loss of H⁺ from [MoO2(H2O)4]²⁺ to form [MoO2(OH)(H2O)3]⁺ in aqueous solution; LC-ωPBE-D3(BJ)/SMD//B3LYP-D4 with no outer waters and a literature proton hydration energy (remark: the same calculation in ωB97M-V/SMD missed its lab check; the method's mean absolute error on like measurements is 4.1 log units); pKa at 25 °C -10.8
SiBr2I2(ads) → SiBrI2(ads) + Br(ads) on Si-terminated tetragonal MoSi2(112); RPBE//rev-vdW-DF2 (remark: the barrier may be far too high, as the path may not begin at the reactant's lowest pose; the saddle is mainly another motion than the bond's breaking); energy of the transition state relative to the gas-phase reactant 0.52 eV
the reaction Ir(CH2CHCH2)2* → Ir(CH2CHCH2)* + CH2CHCH2* on Si-terminated IrSi(011) (axes b < a < c); optB88-vdW//rev-vdW-DF2 (remark: this method puts whole depositions too far uphill); reaction energy (each species adsorbed separately) -0.57 eV
H-terminated Ge(100)-(2×1) (one H per dimer atom), ordered monolayer of the alkyne C8H6 (Ge-H* + R-C≡CH → Ge-CH=CHR*, R = phenyl), 3.13 molecules/nm², 2 per cell; rev-vdW-DF2; mean number of bonds to the surface 1 per molecule; mean bond length from the molecule's C to the surface's Ge 1.95 Å
acid dissociation [VOF2(H2O)3]⁺ ⇌ [VOF2(OH)(H2O)2] + H⁺ in water; DLPNO-CCSD(T)/CBS//B3LYP-D4 plus ωB97M-V/SMD solvation with no outer waters and a literature proton hydration energy (remark: the same calculation in ωB97M-V/SMD missed its lab check; the method's mean absolute error on like measurements is 4.4 log units); pKa at 25 °C -9.0
gaseous CoHCpI(CO); ωB97X-D3(BJ); dipole moment 5.24 D
yttrium-doped ZrO2 in the polar Pca2_1 phase, Y on 6.25% of cation sites with compensating V_O on 1.56% of O sites, (001) layer biaxially strained by -3%, one Zr30Y2O63 quasirandom cell, no configurational averaging; DFT (PBEsol) (remark: not checked against measurements); calculated band gap (counting any defect levels) 3.33 eV
a-InGaZnO4 at a low density of 5.53 g/cm³, Zn atom (bonded to 4 O at 1.94 to 2.14 Å), melt-quench model no. 5, without defects; r2SCAN with semicore states (remark: such values missed their lab check; a learned potential made the glass); quadrupole coupling C_Q of ⁶⁷Zn -20.4 MHz